Computed values

crystal & symmetry & functional & magnetic moment per atom [Bohr magnetons per atom] \\
\hline
Fe$_2$Pt & #141 & r2SCAN meta-GGA & 2.12 \\